Simulation summary

compound, space group, theory, mass per unit volume [g cm⁻³], energy relative to competing phases [meV atom⁻¹], cohesive energy [eV atom⁻¹]
rhombohedral MgMoN₂, "R3m, rhombohedral", DFT (r2SCAN), 6.36, 14, 5.28
orthorhombic Be₅Sb₂Te₄, "C222₁, orthorhombic", r²SCAN+rVV10, 5.04, 49, 3.47